DFT results

DFT-PBEsol run on KNaZnSe2, (001) slab, ~8 Å thick, indexed on the ordered crystal's axes, outermost Se replaced by Te finished: IP = 4.75 eV
PET-OMAD-S+D3(BJ) (machine-learned potential) run on KNa2Au3P2 in R-3m finished: Hill-averaged shear modulus GH = 17.58 GPa, isotropic Young's modulus in the Voigt–Reuss–Hill (VRH) scheme = 46.47 GPa, C11 = 66.32 GPa, C12 = 33.24 GPa, C13 = 27.66 GPa, C33 = 81.70 GPa
PBEsol+SOC run on MgAl2O4 in #63, phosphorus dopant on an oxygen site (P_O) (next to 2 Al and 2 Mg), 1 out of 40 finished: total spin moment per cell = 1.001 μ_B, largest single-site spin moment (m_max) = 0.342 μ_B, maximum absolute site-resolved orbital moment m_orb = 0.002 μ_B
MACE-MPA-0 (machine-learned potential) run on La4PtZn3 in #123, neutral lanthanum-on-zinc antisite defect (La_Zn) (14-fold site), 32-atom supercell, elemental reference states finished: ΔEf = 1.23 eV
DFT (LDA) run on NbVO5 in #129 (remark: doubtful) finished: average electron effective mass = 0.91 m₀
optPBE-vdW run on Mg2MnSe3 in #44, (100) face, 4.2 Å slab (remark: not the ground state) finished: IP = 5.64 eV
DFT-PBEsol run on NbIr3 in #221, magnesium dopant on an iridium site (Mg_Ir), x_Mg = 2.08% finished: density of states N(E) averaged over approximately EF ± 0.4 eV = 0.424 states/eV per atom
DFT-r2SCAN run on MgSn4ZnO6 in Cm finished: theoretical bandgap energy = 0.87 eV
r2SCAN+rVV10 run on Sn3Ge5Se8 in #8 finished: calculated density = 5.610 g/cm³, mean nearest-neighbour (NN) spacing = 2.589 Å, lattice parameter a = 9.078 Å, b = 7.851 Å, c-axis lattice parameter = 11.22 Å, β (conventional cell) = 90.15 °
r2SCAN+SOC run on Pt3Si in C2/m finished: density of states N(E) averaged over approximately EF ± 0.4 eV = 0.301 states/eV per atom
DFT-HSE06 run on Y5PdCu4 in #123, neutral yttrium vacancy (V_Y) (site 3 of 3), 40-atom supercell, elemental reference states (remark: doubtful: it includes the strain energy of another functional's geometry) finished: ΔEf = 2.37 eV
DFT-r2SCAN run on WGeAs in #12, (100) face, 12.0 Å slab finished: E_vac − EF = 4.92 eV
TM run on Y3Ir in #62, (100) face, 7.2 Å slab (remark: doubtful: it includes the strain energy of another functional's geometry) finished: surface energy per unit area = 1.46 J/m2
DFT-HSE06 run on Ge3Si7C2 in #8, nitrogen dopant on a carbon site (N_C) (next to 2 Ge and 2 Si), 1 out of 6 (remark: doubtful: it includes the strain energy of another functional's geometry) finished: ΔE_sub = -0.17 eV
DFT-PBEsol run on CrN2 in P63/mmc, W substituting for Cr, 1 in 18 finished: ΔE_sub = 0.73 eV
HSEsol run on PtSnTe in Pca21, (100) surface, 6.5 Å film (remark: doubtful) finished: theoretical bandgap energy = 0.23 eV